* Zn₄S₂SeTe (space group Pm, no. 6), under uniaxial strain of -1.6% in the [100] direction: r²SCAN lowest Γ-point phonon frequency excluding acoustic modes (imaginary reported as negative) 48.35 cm-1, orientationally averaged electronic relative permittivity εr,∞ 6.255, polarization-averaged long-wavelength refractive index 2.501
* In₂NSb (space group Pmc2₁, no. 26): WC density of states within about 0.2 eV of the Fermi energy 0.244 states/eV per atom
* Hf₂TaNbC₄ (space group P2/m, no. 10): GGA-PBEsol density of states within about 0.2 eV of the Fermi energy 0.297 states/eV per atom, G_VRH 215.6 GPa, VRH Young's modulus 518.8 GPa, VRH Poisson's ratio 0.203, longitudinal wave velocity of the polycrystalline aggregate 6.885 km s⁻¹, shear sound speed (polycrystalline) 4.202 km s⁻¹
* HgAl₂SeTe₃ (space group P1, no. 1): GGA-PBEsol reciprocal of the direction-averaged inverse hole effective mass 0.274 m_e, G_VRH 17.73 GPa, VRH Young's modulus 44.74 GPa, VRH Poisson's ratio 0.262, longitudinal wave velocity of the polycrystalline aggregate 3.118 km s⁻¹